When HfCl4 adsorbed on a full inhibitor layer of aniline (bound by aniline + NH2* → C6H6N* + NH3; 3.8 per nm²), less one molecule per cell, on aminated monoclinic HfO2(001), with 3.8 bridging NH2 and 3.8 bridging OH per nm² (1.06 nm² cell) is calculated with r2SCAN+rVV10 (remark: the slab has a lower form), the minimum interatomic distance between Cl of the adsorbed molecule and Hf of the substrate surface is 2.71 Å, the minimum interatomic distance between Hf of the adsorbed molecule and N of the substrate surface is 2.41 Å, the minimum interatomic distance between Hf of the adsorbed molecule and O of the substrate surface is 2.09 Å, the Hf height of the precursor above the pristine layer's top heavy atom is -2.5 Å and the q<sub>Bader</sub> of the adsorbed molecule is -0.12 e.